* Bi2 Ni1 Pd1 Sr1 (space group P21/m, No. 11): r2SCAN meta-GGA magnetic moment 0.00 μB per atom
* layered perovskite neodymium dititanate: r2SCAN+U (remark: 4f moments left out) magnetic moment 0.00 μB per atom
* Nb1 P1 V2 (space group P42/n, No. 86): r2SCAN meta-GGA magnetic moment 0.00 μB per atom
* yttrium disulfide (YS2) (space group C2/m, No. 12): r2SCAN meta-GGA magnetic moment 0.00 μB per atom
* Cu1 Hf3 Si3 (space group C2/m, No. 12): r2SCAN meta-GGA magnetic moment 0.00 μB per atom
* Br8 K6 Sr1 (space group Fm-3m, No. 225): r2SCAN meta-GGA magnetic moment 0.00 μB per atom
* B4 Co11 Lu3 (space group P6/mmm, No. 191): r2SCAN meta-GGA (remark: the magnetic order is undecided) magnetic moment 0.59 μB per atom
* Cr1 Mn1 Ti1 (space group Amm2, No. 38): r2SCAN meta-GGA magnetic moment 0.00 μB per atom
* Ni1 O12 Re2 Sr4 (space group R-3m, No. 166): r2SCAN meta-GGA (remark: the magnetic order is undecided) magnetic moment 0.00 μB per atom
* perovskite manganese titanate: r2SCAN+U magnetic moment 0.00 μB per atom
* Al4 Mg1 O7 (space group C2/c, No. 15): r2SCAN meta-GGA magnetic moment 0.00 μB per atom
* Bi1 Sb2 Te4 (space group R-3m, No. 166): r2SCAN+rVV10 magnetic moment 0.00 μB per atom
* Ru1 Si3 Th1 (space group I4mm, No. 107): r2SCAN meta-GGA magnetic moment 0.00 μB per atom
* Fe3Ru (space group P-6m2): r2SCAN meta-GGA magnetic moment 0.00 μB per atom
* KNbS2 (space group P63/mmc): r2SCAN+rVV10 magnetic moment 0.00 μB per atom
* Al2 N3 Y1 (space group Cmc21, No. 36): r2SCAN meta-GGA magnetic moment 0.00 μB per atom
* Cu5 Pd3 (space group Cmmm, No. 65): r2SCAN meta-GGA magnetic moment 0.00 μB per atom
* HfV2O6 (space group Pbcn): HSEsol (remark: the magnetic order is undecided) magnetic moment 0.22 μB per atom
* Be1 In2 S4 (space group I-42m, No. 121): r2SCAN meta-GGA magnetic moment 0.00 μB per atom
* Ca1 O6 Sr2 Te1 (space group P21/c, No. 14): r2SCAN meta-GGA magnetic moment 0.00 μB per atom
* LiV3O3F7 (space group P1): r2SCAN+U magnetic moment 0.07 μB per atom
* Ge1 Si7 (space group P-43m, No. 215): r2SCAN meta-GGA magnetic moment 0.00 μB per atom
* Ba2 Mo1 O5 (space group P1, No. 1): HSE06 hybrid DFT magnetic moment 0.00 μB per atom
* magnesium orthogermanate (Mg2GeO4) (space group P-3m1, No. 164): r2SCAN meta-GGA magnetic moment 0.00 μB per atom
* ruthenium monoboride (RuB) (space group F-43m, No. 216): r2SCAN meta-GGA magnetic moment 0.46 μB per atom
* AlSb (space group F-43m): r2SCAN+rVV10 magnetic moment 0.00 μB per atom
* Sr2OTe (space group P4/nmm): HSE06 hybrid DFT magnetic moment 0.00 μB per atom
* MgBeTe2 (space group I-42d): r2SCAN+rVV10 magnetic moment 0.00 μB per atom
* As2 B1 K3 (space group C2/c, No. 15): r2SCAN meta-GGA magnetic moment 0.00 μB per atom
* double perovskite Ba2InSbO6: r2SCANh magnetic moment 0.00 μB per atom
* Be1 Re2 (space group I4/mcm, No. 140): revTPSS magnetic moment 0.00 μB per atom
* Ge1 Si7 Ti4 (space group I212121, No. 24): r2SCAN meta-GGA magnetic moment 0.00 μB per atom